DFT results

According to LAK on r²SCAN geometries, an O atom (bonded to 1 In and 3 Zn; 2.88 Å from the defect) at an O vacancy holding two H (charge 0; as two H on metals; the missing O was bonded to 3 In; nearest metals In at 1.9 Å, In at 2.3 Å, In at 2.4 Å, Zn at 3.2 Å and Zn at 3.3 Å) in amorphous In-Zn mixed oxide with a molar In-to-Zn ratio of 1:1 (remark: such values missed their lab check; a learned potential made the glass; includes a lasting rearrangement of the glass) has an oxygen-17 quadrupolar coupling C_Q of 1.26 MHz.
At the HSE06 level, a gallium–silicon defect pair (Ga_Si–Si_C) in 4H-CSi (4H polytype, charge 0, spin 1/2, on the hexagonal site of Si and the quasi-cubic site of C, about Cs symmetry, nucleus: Si with 3 Si at 2.15 to 2.16 Å and 1 Ga at 2.29 Å, part of the defect and with the most spin) (remark: the isotropic part lacks core polarization) shows a ²⁹Si isotropic hyperfine coupling constant of -42.9 MHz and a ²⁹Si anisotropic HFCC A_aniso (A∥ = A_iso + 2A_aniso) of -56.2 MHz.
According to r²SCAN+rVV10, the reaction Si-O + HBr → Si-Br + H-O of one molecule with one Si-O bond in amorphous phase of Hf2Si2O5N2 (Si–O scission at a site chosen as representative, 1.59 Å bond, target Si bound to 4 O, leaving-group O shared by 1 Si and 1 Hf with a bridging angle of 129°) (remark: this method missed its lab check on reaction energies; a learned potential made the glass; other bonds change too; the search is unsure in glasses with a metal; the molecule splits at another bond first; the attacked bond doesn't fully break) has a ΔrG at 25 °C and gas partial pressures of 1 bar each of 1.33 eV, a ΔrG at 400 °C and gas partial pressures of 1 bar each of 1.97 eV and a ΔrG at 900 °C and gas partial pressures of 1 bar each of 2.79 eV.
According to PBEsol on HSE06 geometries, a vacancy of Y next to interstitial H in cubic Y2O3 in Ia-3 (charge -1, spin 1/2, on the Y site with 6 O at a mean 2.28 Å, about C1 symmetry, nucleus: O with 3 Y at 2.15 to 2.19 Å, 3.25 Å from the atom with the most spin, mean of 2 alike) (remark: this charge is never the stable one) has an isotropic ¹⁷O hyperfine constant A_iso of -3.49 MHz, an anisotropic part b of the ¹⁷O hyperfine interaction (A∥ = a_iso + 2b) of -9.18 MHz, a ¹⁷O NQCC of -2.03 MHz and a ∫(ρ↑ − ρ↓) dV over the atom's Voronoi cell of 0.063 electrons.
According to r²SCAN+rVV10, Sn/1T-HfS2 monolayer (single adatom) (without surface reaction) (remark: this method missed its lab check) has an energy released on adsorbing a free atom from vacuum (positive if exothermic) of 1.99 eV.
According to r²SCAN+rVV10//rev-vdW-DF2, the reaction NiCp(NO)* → Ni(NO)* + (Cp)* on Si-terminated NiSi2(111) precovered with 15.6 Si per nm² (lateral cell area: 1.15 nm²) (remark: the same calculation in rev-vdW-DF2 missed its lab check on clean surfaces' barriers; the surface itself rearranges; only an estimate, as no saddle converged) has an energy barrier for the surface reaction from the adsorbed initial state of 1.20 eV and a transition-state level on the energy profile, with the gas-phase reactant as zero of -0.37 eV.
At the RPBE level, Cl bound to a monovacancy in Fe in No. 229 (ferromagnetic, Cl with 14 Fe neighbors) shows a net Bader charge of chlorine of -0.71 e, a Bader atomic volume of chlorine of 14.9 Å^3, an atomic magnetic moment of chlorine of 0.12 Bohr magnetons and a total magnetic moment change ΔM with respect to the pristine host of -0.1 Bohr magnetons.
At the HSE06 level, fluorine diffusing interstitially in CdTe (path: the lowest for long-range travel, charge -1) (remark: not checked against measurements) shows a lowest principal value of the migration dipole tensor, P_saddle − ⟨P_ground⟩ with the ground state averaged over its orientations (positive when it dilates the lattice) of -2.7 eV, an intermediate principal value of the saddle-point elastic dipole tensor relative to the orientation-averaged ground state (positive = expansive) of -2.0 eV and a largest eigenvalue of ΔPij = Pij(saddle) − ⟨Pij(ground state)⟩ averaged over orientations (positive for lattice expansion) of 3.1 eV.